crystal & symmetry & case & theory & result \\
\hline
CdBiO2F & P21/m & - & DD-r²SCANH & calculated band gap Eg 4.6 eV \\
BaMn2F6 & P-31m & in the unit cell of SrMn2F6 & mBJ & net spin moment 1.1 μB per atom \\
AuCuFe2O4 & P-6m2 & - & SCAN+rVV10 & DOS within ~0.2 eV of EF 0.366 states/eV per atom; spin polarization near the Fermi level -61.75 %; maximum site-projected spin moment 4.093 μ_B \\
infinite-layer SrCuO2 & P4/mmm & - & OFR2 & DOS within ~0.2 eV of EF 0.176 states/eV per atom; avg. Fermi velocity vF 6.843 10⁵ m/s \\